Simulation summary

formula & space group & method & average volume per atom [A^3/atom] \\
\hline
Zn2O(CN2) & P-4m2 & DFT-r2SCAN & 12.4 \\
NaBC7 & #10 & DFT-r2SCAN & 10.5 \\